Calculated properties

r2SCAN ΔSCF on r2SCAN+rVV10 geometries run on α-cristobalite SiO2(101) with 4.9 single silanols per nm², O atom (in C10H12HfLaO3; bonded to H and Hf; accepting an H bond from O) of the adsorbed product of the step Hf-O-H* + LaCp3 → Hf-O-La(C5H5)2* + CpH (earlier: HfCl4 binds at O-H and loses Cl as HCl, then H2O replaces the grafted group's Cl with OH, releasing HCl (three times)), coverage 0.61 per nm² (remark: not checked against measurements; the product may have lower forms) finished: O 1s chemical shift referenced to the oxygen atom bonded to 2 H in the free H2O molecule = -2.24 eV, initial-state component of the O 1s binding energy shift with respect to O coordinated by 2 H atoms in gaseous H2O = 0.39 eV, O 1s core-level shift minus its initial-state part, relative to O bonded to 2 H in gas-phase H2O = -2.63 eV
HSE06 on r2SCAN geometries run on amorphous InGaZnO4 with a low mass density of 5.24 g cm⁻³, O atom (bonded to 3 In and 1 Zn; 3.89 Å from the defect) at interstitial H (charge -1; as H on metal; nearest metals In at 1.7 Å, Ga at 3.1 Å, Ga at 3.5 Å, Zn at 3.7 Å and Ga at 3.7 Å) (remark: such values missed their lab check; a learned potential made the glass; usually not the lowest form at this charge; the sign means little, as η is near 1) finished: electric quadrupole coupling constant C_Q of the O-17 nucleus = -1.05 MHz